Q: What does HSE06 on r²SCAN geometries give for an O atom (bonded to 1 In and 2 Ga; 2.76 Å from the defect) at an O vacancy holding one H (charge -1; as H on metal; the missing O was bonded to 2 In and 1 Ga; nearest metals Ga at 1.6 Å, In at 2.3 Å, Ga at 3.3 Å, In at 3.6 Å and In at 3.7 Å) in reduced-density amorphous InGaZnO4 (ρ = 4.75 g cm⁻³) (remark: such values missed their lab check; a learned potential made the glass; metals trap two of the electrons, and in HSE06 such forms are almost never as stable as charge +1)?
A: The ¹⁷O QCC (C_Q) is 5.62 MHz.

Q: What does LAK on r²SCAN geometries give for an O atom (bonded to 1 In and 2 Ga at 1.84 to 2.06 Å) in amorphous InGaZnO_x (In/Ga/Zn molar ratio 3/1/1) (defect-free quenched configuration #4) (remark: such values missed their lab check; a learned potential made the glass)?
A: The ¹⁷O QCC (C_Q) is 5.66 MHz.